DFT results

Hf4Pd15Au (P4/mmm) was studied in DFT (r2SCAN), where its states at the Fermi level equals 0.20 per eV per atom.
Li2Sn (Cmcm) was studied in DFT (r2SCAN), where its states at the Fermi level equals 0.16 per eV per atom.
FeRh4Pt5 (Pmmm) was studied in DFT (r2SCAN), where its states at the Fermi level equals 1.39 per eV per atom.
Within DFT (r2SCAN), ordered CaPt2Ge1.5Si0.5 (P-4m2) is found to have a states at the Fermi level of 0.41 per eV per atom.
Within DFT (r2SCAN), Ca2GaAl2 (C2/m) is found to have a states at the Fermi level of 0.36 per eV per atom.
Within DFT (r2SCAN), ScW2Mo3 (P4/mmm) is found to have a states at the Fermi level of 0.72 per eV per atom.
Within r²SCAN+U, CdFeTeO6 (P42nm) is found to have a states at the Fermi level of 0.27 per eV per atom.
Within DFT (r2SCAN), Sc4Ir2PdGa (R-3m) is found to have a states at the Fermi level of 0.52 per eV per atom.
Within DFT (r2SCAN), Au6Al2Sn (C2/m) is found to have a states at the Fermi level of 0.30 per eV per atom.
Ba7Au4P (Cm) was studied in DFT (r2SCAN), where its states at the Fermi level equals 0.74 per eV per atom.
Within DFT (r2SCAN), Ca4In2O (I41/amd) is found to have a states at the Fermi level of 0.14 per eV per atom.
Within DFT (r2SCAN), Rh5Ge3 (Pbam) is found to have a states at the Fermi level of 0.61 per eV per atom.